Task: estimate the DFT-HSE06 result for Sn on Hf's site next to W on Hf's site in monoclinic HfO2 (P21/c) (charge +1, spin 1/2, about C1 symmetry, nucleus: O with 1 W at 2.01 Å and 2 Hf at 2.17 to 2.24 Å, 2.01 Å from the atom with the most spin).
Answer: principal component of A(¹⁷O) with the smallest absolute value 6.20 MHz, ¹⁷O A-tensor eigenvalue of intermediate magnitude 7.58 MHz, ¹⁷O A-tensor eigenvalue of largest magnitude -12.5 MHz and core contribution to the ¹⁷O Fermi contact term 3.00 MHz

Task: estimate the DFT-HSE06 result for the (v_O–Y_Al) defect complex in sapphire (aluminum oxide) (charge +1, spin 1/2, about C1 symmetry, nucleus: O with 4 Al at 1.88 to 2.09 Å, 1.94 Å from the atom with the most spin).
Answer: principal component of A(¹⁷O) with the smallest absolute value -14.4 MHz, ¹⁷O A-tensor eigenvalue of intermediate magnitude -14.4 MHz, ¹⁷O A-tensor eigenvalue of largest magnitude -26.6 MHz and core contribution to the ¹⁷O Fermi contact term 2.88 MHz